Q: What does DFT (r2SCAN) give for GeInNbO6 (space group P4_2nm)?
A: The one-dimensional rms displacement of In atoms at 0 K is 0.033 angstrom, the one-dimensional rms displacement of Ge atoms at 0 K is 0.034 angstrom, the one-dimensional rms displacement of Nb atoms at 0 K is 0.031 angstrom and the one-dimensional rms displacement of O atoms at 0 K is 0.053 angstrom.

Task: estimate the DFT (r2SCAN) result for Al2C2Ca (space group P-3m1).
Answer: one-dimensional rms displacement of Ca atoms at 0 K 0.046 angstrom, one-dimensional rms displacement of Al atoms at 0 K 0.044 angstrom and one-dimensional rms displacement of C atoms at 0 K 0.054 angstrom

Task: estimate the DFT (r2SCAN) result for ordered Mg0.5Zn0.5Ag (space group Fm-3m).
Answer: one-dimensional rms displacement of Mg atoms at 0 K 0.061 angstrom, one-dimensional rms displacement of Ag atoms at 0 K 0.046 angstrom and one-dimensional rms displacement of Zn atoms at 0 K 0.049 angstrom

Q: What does r2SCAN+U give for caesium ferrate (space group Pnma)?
A: The one-dimensional rms displacement of Cs atoms at 0 K is 0.048 angstrom, the one-dimensional rms displacement of Fe atoms at 0 K is 0.046 angstrom and the one-dimensional rms displacement of O atoms at 0 K is 0.076 angstrom.